First-principles data

I (space group C2), Te on a lattice site (TeI) (site 3 of 4), 1 out of 24 | HSE06+D3(BJ) (remark: doubtful) | theoretical largest energy gap near the Fermi level 0.776 eV [experiment: undoped I2 (orthorhombic): band gap = 1.3 eV (approximate value)]
ordered In$_{0.125}$Ga$_{0.875}$P$_{0.625}$As$_{0.375}$ (space group Pm), Si replacing Ga (SiGa) (site 2 of 7), 1 out of 28 | rev-vdW-DF2 | theoretical largest energy gap near the Fermi level 0.686 eV | theoretical electronic gap between occupied and empty levels 0.000 eV
LiScPb2O6 (space group R3) | LDA (VWN) | theoretical largest energy gap near the Fermi level 1.634 eV | theoretical electronic gap between occupied and empty levels 1.188 eV
Al$_{5}$GaInP$_{7}$ (space group R3m), neutral P antisite on the Al site (PAl) (site 3 of 5), calculated in a cell of 42 atoms | BEEF-vdW | theoretical largest energy gap near the Fermi level 0.326 eV | theoretical electronic gap between occupied and empty levels 0.200 eV
chalcopyrite-type CuPN$_{2}$, Pd replacing Cu (PdCu), 1 out of 16 | ωB97X | theoretical largest energy gap near the Fermi level 7.542 eV | theoretical electronic gap between occupied and empty levels 7.542 eV | net spin magnetic moment per cell 1 Bohr magnetons | largest atomic spin magnetic moment 0.761 Bohr magnetons
ordered GaTe$_{0.25}$Se$_{0.25}$S$_{0.5}$, two-dimensional structure | DFT-HSE06 | theoretical largest energy gap near the Fermi level 2.325 eV | theoretical electronic gap between occupied and empty levels 2.325 eV
Y6NiI10 (space group P-1), Te substituting for I (site 2 of 5), 10% Te | N12 | theoretical largest energy gap near the Fermi level 0.973 eV | theoretical electronic gap between occupied and empty levels 0.094 eV
SrAsH (space group P2$_{1}$/m) | DFT-HSE06 | theoretical largest energy gap near the Fermi level 1.238 eV | theoretical electronic gap between occupied and empty levels 1.238 eV
Cd$_{6}$MgTe$_{7}$ (space group R3m), vanadium replacing Cd (site 1 of 6), 1 out of 18 | DFT-HSE06 | theoretical largest energy gap near the Fermi level 1.313 eV | theoretical electronic gap between occupied and empty levels 1.313 eV | net spin magnetic moment per cell 3 Bohr magnetons | largest atomic spin magnetic moment 2.732 Bohr magnetons
ordered Mg$_{0.4}$Cd$_{0.6}$S$_{0.2}$Se$_{0.8}$ (space group Imm2), neutral Cd vacancy (VCd) (next to 1 S and 3 Se), calculated in a cell of 30 atoms | DFT-HSE06 (remark: doubtful: the moment doesn't fit the electron count, so bands are partly filled on this k-mesh) | theoretical largest energy gap near the Fermi level 1.976 eV | theoretical electronic gap between occupied and empty levels 0.000 eV | net spin magnetic moment per cell 1 Bohr magnetons | largest atomic spin magnetic moment 0.432 Bohr magnetons
PdNaPS$_{4}$ (space group Fmmm), neutral P antisite on the S site (PS), calculated in a cell of 28 atoms | WC (remark: doubtful) | theoretical largest energy gap near the Fermi level 0.402 eV
Ga$_{2}$InPAs$_{2}$ (space group Cm), Te replacing As (TeAs) (next to 3 Ga and 1 In), 1 out of 12 | DFT-PBEsol | theoretical largest energy gap near the Fermi level 0.277 eV | theoretical electronic gap between occupied and empty levels 0.000 eV